First-principles data

Within PBEsol, layered hexagonal phase of AlN with an yttrium cation fraction of 25%, constrained to stay flat (σ = 0, single SQS configuration, Al36Y12N48) (remark: not checked against measurements) is found to have an a lattice parameter of 3.464 Å and a c-axis length of 4.443 Å. The etch step (*O)3SiF + HF(g) + HF(g) → (*O)2SiF2 + *OH + HF(g) (HF breaking the Si-O back bond, with a second HF as the proton's relay) on SiO2 (amorphous, free surface OH: 1.4 nm⁻²) (Si center, neighbors before reaction F (1.58 Å), O (1.63 Å), O (1.63 Å) and O (1.65 Å), scission of the 1.65 Å bond, 1.45 nm² cell) was studied in r²SCAN+rVV10 (remark: a lower adsorbed state, with the proton already passed, may exist; one patch of a glass that a learned potential made; one site of one small amorphous model; other bonds change too; the surface is metastable, as it has a lower form), where its ZPE(TS) − ZPE(adsorbed reactant) equals -0.09 eV. One impact of a neutral 25 eV Ar atom on initially bare Si(100), with buckled dimers (p(2×2)), after adding 13.5 F per nm² (incident along the normal, on a line that passes 1.99 Å from F 0.9 Å above the top and 1.23 Å from F 0.2 Å below the top, slab at 0 K) was studied in r²SCAN molecular dynamics (remark: not checked against measurements; one trajectory, not a mean), where its reflected Ar kinetic energy equals 2.65 eV, its reflected Ar energy as a percentage of its incident energy equals 10.6 %, its exit angle of the scattered Ar from the surface normal equals 32 degrees and its scattering angle of reflected Ar relative to the incident direction equals 148 degrees. Within PBEsol, Au on Al's site in wurtzite AlN [P63mc] (charge -2) (remark: from a small supercell, whose images affect the defect strongly; rough, as an atom is too loosely held to be harmonic) is found to have a minimum principal value of the onsite force-constant tensor Φii of the gold atom of 3.7 eV/Å², an on-site IFC of Au (intermediate axis) of 3.7 eV/Å² and an Au self-force constant along the stiffest principal axis of 8.2 eV/Å². Within LAK on r²SCAN geometries, an O atom (bonded to 2 In and 1 Ga at 1.88 to 2.20 Å) in amorphous mixed oxide of indium, gallium and zinc in the atomic proportions 2:1:1 (defect-free, melt-quenched sample 1) (remark: such values missed their lab check; a learned potential made the glass) is found to have a ¹⁷O quadrupolar coupling constant C_Q of 4.85 MHz. the gas-phase reaction Te(NMe2)2 + NH3 → Te(NH2)(NMe2) + HNMe2 was studied in ωB97M(2)//PBE0-D3(BJ) (remark: not checked against measurements), where its ΔH_rxn at 298 K equals 12.9 kJ mol⁻¹. Within r2SCAN, Si migration by the vacancy mechanism in Os [P63/mmc] (on Os's site, paired with a vacancy of Os) (remark: this method missed its lab check on differences between solutes) is found to have an activation energy of diffusion with equilibrium vacancies of 5.35 eV and a Q at fixed vacancy concentration of 2.07 eV. The Ta_Cu + O_i defect complex in Cu [Fm-3m, cubic] (supercell size: 108 sites) was studied in RPBE on rescaled r²SCAN geometries (remark: not checked against measurements), where its maximum binding energy among the configurations examined (attraction positive) equals 1.043 eV. Within ωB97M-V//PBE0-D3(BJ), the gas-phase reaction SiBr3 → SiBr2 + Br is found to have a BDE_298 of 193.1 kJ mol⁻¹, a reaction Gibbs energy, ΔrG, at T = 298 K and p = 1 bar of 155 kJ mol⁻¹, a reaction Gibbs energy, ΔrG, at T = 500 K and p = 1 bar of 129 kJ mol⁻¹ and a reaction Gibbs energy, ΔrG, at T = 700 K and p = 1 bar of 103 kJ mol⁻¹. Within r²SCAN+rVV10, the reaction Si-N + NH3 → Si-NH2 + H-N of one molecule with one Si-N bond in amorphous SiN:H containing 20 at.% hydrogen (modeled as Si44N62H26) (in the pre-reactive complex formed at one typical 1.75 Å bond, where the Si to be attacked has 4 N neighbours in the host and the leaving N binds 3 Si at 116° and 125° to that bond) (remark: the glass is a bond-switching model) is found to have a partial charge of the attacked silicon from Bader analysis of 3.13 e, a QTAIM charge of the leaving N atom of -2.33 e, a Bader charge on the N atom of the molecule of -1.26 e and a Bader effective charge of the H atom that undergoes transfer of 0.41 e. an O vacancy near the interface of amorphous Al2O3 on amorphous InGaZn4O7 (3.8 Å into the amorphous InGaZn4O7 from interface 2, at a site bonded to 1 Ga + 1 In + 1 Zn) was studied in HSE06 (remark: one site in one model; the glass itself may hold the carrier; the defect moves or rebonds away from this site; a nearby site is lower; a lower state of another sort isn't counted; not converged with the cell's size; a lower structure may be missing; this method missed its lab check; includes rebonding), where its mass-weighted atomic displacement on charge capture or emission, ΔQ (+2/0) equals 25.2 amu^½ Å. The (110) APB with an in-plane rigid-body translation in gallium phosphide (GaP) [F-43m, cubic] (translation state displaced in-plane from the ideal structure, recurring with a period of 29 Å) was studied in TASK on r²SCAN geometries (remark: not checked against measurements), where its calculated band gap reduction equals 0.404 eV, its ΔEv relative to the perfect crystal equals 0.182 eV and its conduction band minimum relative to that of the pristine bulk equals -0.222 eV. An O atom (bonded to 1 In and 3 Zn; 3.32 Å from the defect) at an O vacancy (charge 0; the missing O was bonded to 3 In and 2 Zn; nearest metals In at 1.5 Å, Zn at 2.2 Å, Zn at 2.3 Å, In at 2.6 Å and In at 2.6 Å) in amorphous In-Zn oxide (In:Zn = 1:5) was studied in r2SCAN (remark: not checked against measurements; a learned potential made the glass; with the core hole its sign may differ), where its initial-state O 1s core-level binding energy shift relative to the O average in the defect-free film equals -0.32 eV and its initial-state ΔBE(O 1s) vs. the same atom without the defect equals 0.08 eV. Within ωB97X-D3(BJ), gaseous RuCl3Br⁻ (quartet, anion of: bromotrichlororuthenium) is found to have an E_ZPE of 0.114 eV and an ω_max (harmonic) of 368 cm⁻¹. the gas-phase dissociation Al(vinyl)2 → Al(vinyl) + C2H3 was studied in PBE0-D3(BJ)//ωB97X-D3(BJ) (remark: not checked against measurements), where its bond dissociation energy at 0 K equals 2.32 eV. The (C_{i}–C_{i}) defect complex in cubic diamond (C) (charge -1, spin 1/2, about C1 symmetry, nucleus: C with 4 C at 1.49 to 1.58 Å, 4.11 Å from the atom with the most spin) was studied in PBEsol on HSE06 geometries, where its A_iso(¹³C) equals 51.0 MHz, its anisotropic ¹³C HFC A_aniso (A∥ = A_iso + 2A_aniso) equals 3.60 MHz and its net unpaired spin inside the atomic Voronoi polyhedron equals 0.036 electrons.